First-principles data

Within DD-PBE0 on HSE06 geometries, the nitrogen-calcium pair (N(O)–Ca(Y)) in cubic Y2O3 (charge +1, spin 1/2, on the Y site with 6 O at a mean 2.28 Å, about C1 symmetry, nucleus: Y with 6 O at 2.24 to 2.35 Å, 5.01 Å from the atom with the most spin) (remark: the isotropic part lacks core polarization) is found to have a ⁸⁹Y Fermi contact coupling a_iso of -1.60 MHz and a ⁸⁹Y dipolar hyperfine coupling constant T (A∥ = A_iso + 2T) of -0.17 MHz.